Simulation summary

When the trigonal HfS2(0001)/rhombohedral Bi2Te2Se(0001) heterojunction is calculated with r²SCAN+rVV10 with HSE06 band edges, the valence band offset Ev(HfS2) − Ev(Bi2Te2Se) is -1.44 eV and the conduction band offset Ec(HfS2) − Ec(Bi2Te2Se) is 0.113 eV.
We ran r²SCAN+rVV10 with HSE06 band edges on the cubic MgTe2(110)/orthorhombic BaZnF4(010) heterojunction and found that its valence band offset Ev(MgTe2) − Ev(BaZnF4) is 5.01 eV and its conduction band offset Ec(MgTe2) − Ec(BaZnF4) is -0.417 eV.
When P-4m2 AlInP2(100) [zincblende (110)] on Pnma SrTa2O6(001), fit 4 is calculated with r²SCAN+rVV10 with HSE06 band edges, the valence band offset Ev(AlInP2) − Ev(SrTa2O6) is 3.32 eV and the conduction band offset Ec(AlInP2) − Ec(SrTa2O6) is 0.701 eV.
We ran r²SCAN+rVV10 with HSE06 band edges on a cubic NiMnSb(111) contact on hexagonal InN(0001)A (remark: this method failed a lab check: a barrier's change between two metals on one substrate) and found that its ΦBn is -0.599 eV and its ΦBp is 1.28 eV.
When hexagonal Tl3Rh2Pr3 [#189] is calculated with r2SCAN, the mass of Mg taken up in step 1 relative to initial sample mass is 4.5 %.
When cubic BaZrO3(110)/cubic BeSe(110) is calculated with r²SCAN+rVV10, the work of separation is 1.50 J/m², the minimum distance across the interface d_min is 1.53 Å and the interface dipole (ID) is -1.96 eV.
We ran r2SCAN on a-Al2O3 covered by PbTi (remark: a learned potential made the glass; this method failed a lab check: effective work function on HfO₂) and found that its effective workfunction Φ_eff is 4.10 eV.
We ran r²SCAN+rVV10 on orthorhombic AlInN2(100) [wurtzite (11-20)]/tetragonal AlGaAs2(112) [zincblende (110)] and found that its work of separation is 1.52 J/m², its minimum distance across the interface d_min is 1.86 Å and its interface dipole (ID) is -0.766 eV.
We ran r²SCAN+rVV10 on I4/mmm NbGa3(001) on Cm B4C(010) and found that its minimum distance across the interface d_min is 2.02 Å.
We ran r²SCAN+rVV10 with HSE06 band edges on the rhombohedral ZnSnF6(01-12)/SiC(110) [F-43m] heterojunction and found that its valence band offset Ev(ZnSnF6) − Ev(SiC) is -5.05 eV and its conduction band offset Ec(ZnSnF6) − Ec(SiC) is -0.952 eV.
When orthorhombic SrZrO3(010)/cubic GeTe(100) is calculated with r²SCAN+rVV10, the work of separation is 0.915 J/m², the minimum distance across the interface d_min is 1.94 Å and the interface dipole (ID) is -1.23 eV.
We ran HSE06 with spin-orbit coupling where it matters, averaged at 300 K, over all directions on CdP2 [Pna21] and found that its average effective mass of holes with the HSE06 hybrid functional is 0.62 m_0.